With r²SCAN+rVV10, we obtain for the removal of one surface atom as GeCl(g) on Ge(100)-(2×1), with one OH and one H on each dimer, and every OH on the same side of the row, after replacing 3.1 OH per nm² by Cl (1.28 nm² cell) (remark: not checked against measurements; an upper bound) a removal energy at the easiest site found, with any ligands taken from the surface of 5.08 eV. Calculations on the removal of one surface atom as AlF3(g) on originally bare (1-102) face of alpha-Al2O3 with 1.6 oxygen atoms removed per square nanometer and 2 F put in place of each (1.22 nm² slab cell) with r²SCAN+rVV10 (remark: not checked against measurements; a rebuilt layer, which a real surface needn't reach; an upper bound) yield a removal energy at the easiest site found, with any ligands taken from the surface of 7.13 eV. With harmonic transition-state theory on RPBE//rev-vdW-DF2, we obtain for the reaction CNH* → CN* + H* on Si-terminated IrSi(011) (axes b < a < c) precovered with 15.3 Si per nm² (1.57 nm² cell) (remark: the surface itself rearranges; the barrier may be far too high, as the path may not begin at the reactant's lowest pose; the layer is metastable) a log10(k_rev/s⁻¹) at 300 °C, per site at unit coverages of -0.7. Calculations on a Ga atom (bonded to 4 O; 4.00 Å from the defect) at an O vacancy with one H 2.5 Å away (charge -1; as H on metal; the missing O was bonded to 1 Ga and 2 Zn; the metals nearest to the vacant site are Zn at 1.3 Å, Ga at 1.7 Å, Ga at 2.8 Å, Zn at 2.9 Å and Zn at 3.4 Å) in amorphous In-Ga-Zn oxide (In:Ga:Zn = 1:3:6) with r2SCAN (remark: such values missed their lab check; a learned potential made the glass; metals trap two of the electrons, and in HSE06 such forms are almost never as stable as charge +1) yield a ⁷¹Ga NMR quadrupolar coupling parameter C_Q of 10.0 MHz and an asymmetry η_Q of the quadrupole coupling tensor of 0.83. With HSE06, we obtain for a carbon–gallium defect pair (C_i–Ga_Si) in 4H-SiC (ground-state structure at each charge state q) (remark: not checked against measurements) a ΔE_f (q = 0) at a hydrostatic volume change ΔV/V_0 = -1.5% of 327 meV, a ΔE_f (q = 0) at a hydrostatic volume change ΔV/V_0 = +1.5% of -319 meV, a change in defect formation energy at -2% biaxial strain in the (001) plane for charge state 0 of 908 meV, a change in defect formation energy at +2% biaxial strain in the (001) plane for charge state 0 of -893 meV, a strain-induced shift in formation energy for the lowest-energy defect orientation, uniaxial stress along [100], -1% strain, q = 0 of 112 meV and a strain-induced shift in formation energy for the lowest-energy defect orientation, uniaxial stress along [100], +1% strain, q = 0 of -301 meV. Calculations on V on W's site in amorphous W4N (mean over sites) with RPBE on r²SCAN geometries (remark: not checked against measurements; a learned potential made the glass; sites were chosen for an easy hop of the host's atom) yield a ΔE‡ for the hop into a neighboring W vacancy of 0.62 eV. Calculations on an unsupported (111) film with a thickness of 1.82 nm, made of Nb (Im-3m) (thickness of 19 atomic planes) with r2SCAN (remark: magnetic here, unlike the bulk, perhaps spuriously; functionals differ widely on its moments) yield an electronic density of states at the Fermi energy, N(E_F) of 1.22 states/(eV atom). With PBEsol, we obtain for zinc blende AlN with Mg on 25% of the cation sites and Zr on 25% of the cation sites (stress-free, one quasi-random Al24Mg12Zr12N48 cell) (remark: not checked against measurements) an energy above the wurtzite phase of -24.4 meV per formula unit. Calculations on the gas-phase reaction Mo(CH3O)Cl3 + CH3OH → Mo(CH3O)2Cl2 + HCl with PBE0-D3(BJ)//ωB97X-D3(BJ) (remark: the same calculation in ωB97M-V missed its lab check on transition metals' reaction enthalpies) yield a H(products) − H(reactants) at 298 K of 16.6 kJ mol⁻¹. With r²SCAN-D4//ωB97X-D3(BJ), we obtain for the gas-phase reaction W(CH3)6 + N2H4 → W(NH2NH)(CH3)5 + CH4 (remark: the same calculation in ωB97M-V missed its lab check on transition metals' reaction enthalpies) a H(products) − H(reactants) at 298 K of -132.7 kJ mol⁻¹. With r²SCAN on HSE06 geometries, we obtain for F on O's site next to a vacancy of Si in ZrSiO4 (I41/amd) (charge 0, spin 1/2, about Cs symmetry, nucleus: Si with 4 O at 1.62 to 1.63 Å, 3.38 Å from the atom with the most spin) a Voronoi spin population of the atom of 0.000 electrons. Calculations on vacancy-mediated tin diffusion in Os (P6_3/mmc) (on the Os sublattice, in a pair with one Os vacancy) with optB86b-vdW on r²SCAN geometries (remark: not checked against measurements) yield a migration energy in the (001) plane of 3.29 eV, an upper limit on the migration energy for diffusion in all three dimensions of 3.43 eV, a highest transition-state energy among the impurity hops, referenced to the ground-state impurity–vacancy complex of 1.04 eV and an E_b(solute–vacancy), with E_b > 0 for attraction of 0.85 eV. Calculations on carbon incorporated on the aluminum sublattice in ordered AlSb0.5As0.5 (P-4m2) (ordered alloy) with DD-RSH-CAM yield a closest carbon–arsenic distance, charge state +1 of 2.13 Å, a distance of the C atom from the lattice site, charge +1 of 0.03 Å, a closest carbon–arsenic distance, charge state 0 of 2.19 Å, a distance of the C atom from the lattice site, charge 0 of 0.03 Å, a closest carbon–arsenic distance, charge state -1 of 2.28 Å and a distance of the C atom from the lattice site, charge -1 of 0.02 Å. Calculations on S-covered NiAl(110) at a coverage of 13.0 S atoms/nm², starting from the clean surface (0.92 nm² slab cell) with RPBE//r²SCAN+rVV10 (remark: a rebuilt layer, which a real surface needn't reach; r2SCAN+rVV10 missed its lab check on level shifts; r2SCAN+rVV10's magnetism here may be an artefact) yield a change in work function from the unmodified surface of 0.62 eV. Calculations on the reaction AlI3* → AlI2* + I* on Al-terminated γ-TiAl(110) precovered with 4.4 N(CH3)2 per nm² (slab cell with a surface area of 1.37 nm²) with optB88-vdW//rev-vdW-DF2 (remark: the same calculation in rev-vdW-DF2 missed its lab check on clean surfaces' barriers; the surface itself rearranges; the layer rearranges into a higher form than its reference, and a lower one may exist; the saddle has no imaginary mode on a rigid slab) yield a forward activation barrier from the adsorbed reactant of 1.19 eV. Calculations on polar orthorhombic (Pca21) HfO2 with Y on 6.25% of the cation sites and compensating vacancies on 1.56% of the O sites, with the dopants filling adjacent cation planes in turn, normal to the polar phase's c axis (stress-free, Hf30Y2O63 cell, uniform polarization reversal through the tetragonal structure) with PBEsol (remark: not checked against measurements) yield a ferroelectric switching energy barrier of 65.5 meV per formula unit and a relative energy of the reversed state (initial state = 0, dopants not redistributed) of 15.5 meV per formula unit.